Computed values

r2SCAN gives triclinic TlYNbO2 (thallium yttrium niobium oxide) in P1 a density ρ of 7.67 g/cm³, an energy relative to competing phases of 130 meV atom⁻¹ and a Fermi-level density of states of 0.26 per eV per atom.

r2SCAN+DMFT at 600 K with a fixed double counting, paramagnetic predicts that Fe5Rh8Si3 in Pm-3m (double counting: fixed, bands: r2scan, kelvin: 600) has a DMFT-calculated electronic gap of the paramagnet of 0.0 eV, a largest persistent on-site moment along one axis in the paramagnetic DMFT solution of 2.86 Bohr magnetons and a maximum instantaneous local moment along a single axis (DMFT) of 3.01 Bohr magnetons.

PBEsol gives hexagonal SrCrC2 (strontium chromium carbide) in P6_3/mmc a density ρ of 5.37 g/cm³, an energy relative to competing phases of 273 meV atom⁻¹ and a Fermi-level density of states of 0.32 per eV per atom.

r2SCAN predicts that tetragonal Fe3Si5 (iron silicide) in P-4n2 has a net spin moment of 0.25 μB/atom.

r2SCAN predicts that orthorhombic CuGaAl2O5 (copper gallium aluminum oxide) in Pmn2_1 has a density ρ of 4.99 g/cm³, an energy relative to competing phases of 60 meV atom⁻¹ and a cohesive energy Ec of 5.58 eV atom⁻¹.

HSE06 gives orthorhombic SrTcO3 (strontium technetium oxide) in Cmc2_1 a calculated direct band gap of 3.01 eV.

r2SCAN+rVV10 predicts that monoclinic Sc2Ge2Te5 in Cm has a formation energy per atom of -0.81 eV atom⁻¹.

r2SCAN predicts that tetragonal MnCr2VTe6 (manganese chromium vanadium telluride) in I4_1/amd has a calculated E_gap of 0.00 eV.

r2SCAN gives tetragonal NaCa3Mn8Si8 (sodium calcium manganese silicide) in P4/mmm a maximum on-site magnetic moment of 3.49 Bohr magnetons, a μ_0M_s of 0.00 T, a magnitude of the spin polarisation P at the Fermi energy of 0.00 % and a ferromagnetic stabilization energy relative to the lowest competing magnetic order of -192 meV per magnetic atom.

r2SCAN+U predicts that SrLaFe2HO5 in P4/mmm has a formation energy per atom of -2.30 eV atom⁻¹.

r2SCAN+rVV10 gives orthorhombic BiZn2RhO5 (bismuth zinc rhodium oxide) in Cmmm a density ρ of 7.84 g/cm³, an energy relative to competing phases of 109 meV atom⁻¹, a cohesive energy Ec of 4.17 eV atom⁻¹ and a Fermi-level density of states of 0.28 per eV per atom.

r2SCAN predicts that orthorhombic V5Fe4B2 (vanadium iron boride) in Cmmm has a volume per atom of 11.3 Å3/atom.